Computed values

With r²SCAN, we obtain for MgCuIn (Pnma) an average volume per atom of 19.6 Å³/atom.
Calculations on K2Pu3S6 (C2/m, monoclinic) with r²SCAN+rVV10 yield an average volume per atom of 28.7 Å³/atom.
Calculations on PdIrSe4 (P2/m) with r²SCAN+rVV10 yield an average volume per atom of 19.9 Å³/atom.
With r²SCAN, we obtain for La2MnPt7P3 (I-4m2, tetragonal) an average volume per atom of 17.7 Å³/atom.
With r²SCAN, we obtain for Sr3Ir4Ga2 (C2/m, monoclinic) an average volume per atom of 22.7 Å³/atom.
Calculations on Ni5AuGa4 (P4/mmm, tetragonal) with r²SCAN yield an average volume per atom of 12.3 Å³/atom.
With r²SCAN, we obtain for SrZn(SO4)2 (R-3) an average volume per atom of 11.7 Å³/atom.
Calculations on BeIn2S4 (I-42m) with r²SCAN yield an average volume per atom of 22.8 Å³/atom.